Computed values

DD-RSH-CAM run on 3C-silicon carbide (space group F-43m), substitutional lanthanum impurity at the silicon site (La_Si) (remark: this method missed its lab check on levels) finished: zero phonon line (hole capture at charge -1) = 1.48 eV, relaxation energy (hole capture at charge -1) = 0.49 eV, mean phonon energy (hole capture at charge -1) = 63 meV, lower bound on the Huang Rhys factor (hole capture at charge -1) = 7.8, classical barrier to nonradiative capture (hole capture at charge -1) = 0.50 eV, emission peak if radiative (hole capture at charge -1) = 0.99 eV